DFT results

- low-density amorphous InGaZnO4 (5.24 g/cm³), In atom (bonded to 6 O; 3.85 Å from the defect) at an O vacancy holding one H (charge -1; as H on metal; the missing O was bonded to 2 In, 1 Ga and 1 Zn; nearest metals Zn at 1.8 Å, Ga at 1.9 Å, In at 2.0 Å, In at 2.6 Å and In at 3.8 Å): HSE06 on r²SCAN geometries (remark: such values missed their lab check, which had only other elements; a learned potential made the glass; it may ionize in a larger cell; metals trap two of the electrons, and in HSE06 such forms are almost never as stable as charge +1) quadrupole coupling C_Q of ¹¹⁵In -181 MHz